Simulation summary

## beta-Ga₂O₃ (C2/m) containing 3.2×10²¹ phosphorus atoms per cubic centimeter in place of 8.33% of its gallium atoms, neutral dopant in a periodic supercell, site coordinated by 4 O, undoped r2SCAN lattice parameters, Cs site symmetry, without SOC
TASK on r2SCAN geometries results
remark: not checked against measurements; another form is close in energy, and other methods may prefer it; other states lie between the host-like edges
computed gap between the doped cell's filled and empty bands (at the sampled k-points): 2.279 eV

## AlN (P63mc) at a doping level of 1.3×10²¹ cm⁻³ (2.78% substitution of N by Sb), neutral dopants arranged periodically, fixed undoped r2SCAN cell, without spin-orbit interaction
LAK on r2SCAN geometries results
remark: not checked against measurements; other states lie between the host-like edges
computed gap between the doped cell's filled and empty bands (at the sampled k-points): 3.239 eV